Simulation summary

compound & space group & case & theory & remark & result \\
\hline
chondrodite (Mg$_5$Si$_2$O$_8$F$_2$) & - & (001) surface plane, O termination above MgO, from the bulk band edges & hybrid DFT (HSE06) & - & electron affinity 1.88 eV \\
IrO2 & Pa-3 & - & DFT (r2SCAN) & - & net moment 0.21 μB per atom \\
zinc-blende SiGe & - & (Sb$_\text{Si}$–V$_\text{Ge}$) defect complex, compositionally ordered alloy & hybrid DFT (HSE06) & Sb_Si–v_Ge(-2) can rearrange into a lower defect; Sb_Si–v_Ge can rearrange into a lower defect & net spin moment (charge -2) 1 μB \\
CdPtGeO$_5$ & #15 & - & DFT (r2SCAN) & - & calculated least direct gap 1.12 eV; calculated band gap with spin-orbit coupling 1.10 eV \\
InTaSe2 & P-6m2 & - & DFT (r2SCAN) & - & calculated band gap 0.00 eV \\
TbPtSb & F-43m & Ge on Sb's site & r²SCAN with HSE06 band edges & 4f levels left out & transition level above valence band (0/-1) 0.01 eV; transition level below conduction band (0/-1) 0.80 eV \\
HfZrO4 & Cmmm & In on Zr's site & DD-RSH-CAM & further charges may be stable & emission width at 300 K (electron capture at charge 0) 0.76 eV \\
Y$_5$Nb$_2$O$_{12}$ & #12 & - & DFT (r2SCAN) & - & calculated least direct gap 0.91 eV \\
CdZnSi$_2$As$_4$ (110) surface & #82 & As termination above ZnSi and, on the other side, CdSiAs$_2$ termination above As & DFT (r2SCAN) & - & mean surface energy 0.67 J/m²; empty surface states below conduction bottom 0.51 eV; mean tensile surface stress averaged over directions 0.9 N/m \\
baddeleyite-type HfO$_2$ & - & (N$_\text{O}$–Y$_\text{Hf}$) defect complex & PBE0 & the host may rearrange around N_O–Y_Hf(+2) & transition level above valence band (+3/+2) 1.90 eV \\
ZnBeGe2N4 & I-4 & C on N's site & r²SCAN with HSE06 band edges & further charges may be stable & transition level above valence band (0/-1) 1.60 eV; transition level below conduction band (0/-1) 2.22 eV \\
C6H8BKN4 & Cmc21 & - & r²SCAN+rVV10 & - & layer thickness between outermost nuclei 7.99 Å; layer spacing in the crystal 8.42 Å; shortest contact between layers 2.65 Å \\